formula; symmetry; theory; result; measured
ordered Mg0.4Zn0.6Se; #160; r²SCAN+D3(BJ); orientationally averaged effective hole mass (harmonic average) 0.424 m_0; -
boron monosulfide; #164; rev-vdW-DF2; calculated band gap 2.0 eV; BS (rhombohedral (r-BS), R-3m): optical gap = 3.1 eV (powder, absorption onset at 400 nm, p-type, UV-vis absorption)